Calculated properties

r²SCAN+rVV10 gives NaHg2OsO4 [I-4m2] an effective mass of electrons of 2.40 m₀.
r²SCAN gives ScPd2Si3 [C2/m] a real part of the dielectric constant at a wavelength of 633 nm of 2.6 and an imaginary permittivity ε″ at 633 nm of 19.
r²SCAN+rVV10 gives Cd2(C4O4)(OH)2 [Pbca] a valence-band separation E_v1 − E_v2 of 0.00 eV.
r²SCAN predicts that Sc7Te [Cmcm] has an average atomic basin volume of scandium from Bader analysis of 22.2 Å^3 and an average atomic basin volume of tellurium from Bader analysis of 36.2 Å^3.